Calculated properties

copper(II) oxide (CuO) [P4₂/mmc, #131], +2.4% uniaxial strain along [001], other dimensions held
functional: DFT (LDA)
average DOS within approximately ±0.2 eV of the Fermi level: 0.543 states/eV per atom
avg. Fermi velocity vF: 3.070 10⁵ m/s
strain energy: 7.265 meV atom⁻¹
uniaxial stress σ (positive in tension): 9.024 GPa